First-principles data

indium phosphide (InP) [F-43m], ordered Ga-for-In substitution (1 per 4 In sites), electrically neutral P-43m cell of In3GaP4, shear loading along [11-2] on (111), fully relaxed apart from the imposed shear / r2SCAN / length of the most stretched In–P bond at 17.5% shear strain: 2.590 angstrom / length of the most stretched In–P bond at 21% shear strain: 2.599 angstrom / length of the most stretched In–P bond at 24.5% shear strain: 2.609 angstrom / length of the most stretched In–P bond at 28% shear strain: 2.620 angstrom / length of the most stretched In–P bond at 31.5% shear strain: 2.630 angstrom / length of the most stretched In–P bond at 35% shear strain: 2.644 angstrom
a-InGaZnO4, O atom (bonded to 2 In and 1 Zn; 3.24 Å from the defect) at interstitial H (charge -1; as H on metal; nearest metals Ga at 1.6 Å, Zn at 2.9 Å, Ga at 3.2 Å, In at 3.2 Å and Ga at 3.3 Å) / HSE06 on r2SCAN geometries (remark: such values missed their lab check; a learned potential made the glass; usually not the lowest form at this charge) / C_Q (e²qQ/h) of ¹⁷O: 5.89 MHz
Th3P4-type La3Se4, DFT-r2SCAN optimised crystal structure / HSE06 + Boltzmann transport with a constant mean free path (remark: the same calculation in r2SCAN missed its lab check; without dispersion, so weakly bound layers or chains may lie too far apart) / apparent carrier density 1/(e·abs(⟨RH⟩)) at 295 K: 0.589 ×10²² cm⁻³ / carrier Hall mobility normalised to a mean free path of 1 nm at 295 K: 4.15 cm² V⁻¹ s⁻¹
tBuNH2 adsorbed on hydroxylated anatase TiO2(001), with 4.7 terminal OH per nm², coverage 0.78 per nm², intact / r2SCAN+rVV10 (remark: the real surface's reconstruction is left out; at best metastable, as a reacted form is lower in r2SCAN+rVV10) / surface distortion energy: 0.54 eV / deformation energy of the adsorbate: 0.05 eV / interaction energy of the strained adsorbate and surface in the distortion/interaction analysis: -1.77 eV / nonlocal dispersion component of E_ads: -0.37 eV
gas-phase reaction GeCl(NMe2)3 → GeCl(NMe2)2 + NMe2 / PBE0-D3(BJ) (remark: not checked against measurements) / bond dissociation enthalpy (BDE) at 298 K: 280.3 kJ/mol / entropy change of the reaction at 298 K and 1 bar: 201 J/(mol K)
a-Si3N4 with 4.3 NH2/nm² and 4.3 NH/nm², reaction N-H* + SiPh(OMe)3 → N-SiPh(OMe)2* + MeOH (SiPh(OMe)3 = trimethoxy(phenyl)silane), 1.16 nm² surface unit cell / rev-vdW-DF2//r2SCAN+rVV10 (remark: r2SCAN+rVV10 missed its lab check on barriers; its edge-sharing tetrahedra may be unusually reactive; one patch of a glass that a learned potential made; the slab has a lower form) / transition-state level, with the zero of energy at the separated reactants: 0.40 eV
the fourth transition state in the aqueous cleavage of the Si-Sn bond of Si(OH)3-SnH3 (a cluster model of SiGeSn) by water, 3 further explicit waters, in pure water, associative path; at this point: Si-O breaks and H transfer / B3LYP-D4/C-PCM / r(Si–Sn_leaving): 4.713 angstrom / magnitude of the unstable-mode frequency: 159 1/cm
non-crystalline In–Ga–Zn oxide with [In]:[Ga]:[Zn] = 2:2:1, O atom (bonded to 2 In and 2 Ga at 1.86 to 2.23 Å), quenched, defect-free, sample ID 7 / r2SCAN (remark: such values missed their lab check; a learned potential made the glass) / C_Q (e²qQ/h) of ¹⁷O: -2.37 MHz / EFG asymmetry parameter η: 0.63
MeSO3H adsorbed on dried amorphous SiO2, with strained, exposed Si and 1.4 free OH per nm², coverage 0.69 per nm², intact / RPBE-D3//r2SCAN+rVV10 (remark: the same calculation in r2SCAN+rVV10 missed its lab check; one small patch, and a learned potential made the glass; the surface is metastable, as it has a lower form; at best metastable, as a reacted form is lower in r2SCAN+rVV10) / adsorption energy, negative when adsorption is favourable: -0.96 eV
CH2NH2* → CHNH2* + H* on Ru(10-15) / optB88-vdW//rev-vdW-DF2 (remark: not checked against measurements) / ΔE of reaction with adsorbates at infinite separation: 0.06 eV
In adatom on free-standing monolayer h-BN / r2SCAN+rVV10+SOC (remark: such values missed their lab check) / (0/1+) CTL above the VBM: 1.88 eV / ε(+1/0) − E_vac: -4.16 eV
cubic rhodium aluminide (RhAl) [Pm-3m], Cl substituting for Al / PBEsol + defect scattering theory (remark: not checked against measurements; may not be converged with the cell's size) / dilute-limit defect resistivity per at.%: 21.8 μΩ cm per at.%